Task: estimate the DFT-PBE result for orthorhombic MoN2Ta [Pnnm].
Answer: volume 10.5 Å³/atom